## CsRbLi4Bi2 (Pmm2)
DFT (r2SCAN) results
remark: doubtful
directional harmonic mean hole mass ⟨1/mh*⟩⁻¹: 0.269 m0

## ordered Sr0.5Ca0.5LiP (P-3m1, No. 164)
PET-MAD-S 1.6 (machine-learned potential) results
average volume per atom: 21 Å^3/atom

## SnGeTe3 (P-31m, No. 162)
r²SCAN+rVV10 results
average volume per atom: 32 Å^3/atom

## BaAl2ZrO6 (P-3m1, No. 164)
MACE-MPA-0 (machine-learned potential) results
second-order elastic constant C11: 62.18 GPa
second-order elastic constant C12: 193.5 GPa
second-order elastic constant C13: 122.6 GPa
second-order elastic constant C33: 307.9 GPa
second-order elastic constant C44: 76.84 GPa

## ordered Si2.5Ge1.5C (R3m, No. 160), at 2 GPa
GFN1-xTB (tight binding) results
computed energy gap: 0.0 eV

## Ca2Pt5AuAl4 (Cmmm, No. 65), ε_[001] = +0.75%, uniaxial
WC results
total energy per atom referenced to zero strain: 0.713 meV atom⁻¹
uniaxial stress (tension positive): 1.596 GPa

## AuSnSb (F-43m, No. 216)
DFT (r2SCAN) results
frequency of the lowest Γ-point optical mode (negative values denote imaginary frequencies): 75.53 cm⁻¹

## In3GaB2As6 (P3m1)
PET-OMat-S+D3(BJ) (machine-learned potential) results
remark: without LO-TO splitting
maximum zone-center phonon frequency (no LO-TO splitting): 645 cm⁻¹

## ordered BaHf0.5Zr0.5O3 (Fm-3m, No. 225), at 5 GPa
LAK results
computed Eg^dir: 4.204 eV

## LaRu2SiAs (I4mm, No. 107)
LAK results
average volume per atom: 19 Å^3/atom

## Mg3Te2S (Cc, No. 9), at 1 GPa
HISS results
computed Eg^dir: 3.662 eV

## Hf2SiAs3 (P-4m2, No. 115)
BEEF-vdW results
DOS near EF (about ±0.2 eV): 0.315 states/eV per atom